Computed values

compound, symmetry, system, method, remark, surface formation energy [J/m^2]
Mo4Rh5Zn, P4/mmm, "(110) surface, 7.7 Å film", HSEsol, doubtful: it includes the strain energy of another functional's geometry, 3.10
AlB2N2P (100), #119, 7.4 Å film, DFT-r2SCAN, -, 1.55